orthorhombic SiS2 (Ibam), C substituting for S, 1 in 24 by r2SCAN+D3(BJ) -> net spin moment of the cell 2 μB, largest spin moment on one atom 1.001 μB
Y3SbO7 (Cmcm), Hf substituting for Y (8-fold site), 1 in 12 by MS-PBEl (remark: doubtful) -> net spin moment of the cell 0.000 μB, largest spin moment on one atom 0.000 μB